Computed values

[rev-vdW-DF2//r2SCAN+rVV10] Si(111) with one H on each top Si atom, etch step (*Si)2SiCl2 + Cl2(g) → (*Si)SiCl3 + *SiCl (Cl2 breaking the Si-Si back bond; once the site has reacted with 1 HCl), surface area of 1.15 nm² per cell (remark: not checked against measurements): adsorption energy before reaction (negative if bound) = -0.26 eV, reaction energy (from the separated reactants to the product, at the best site found) = -1.87 eV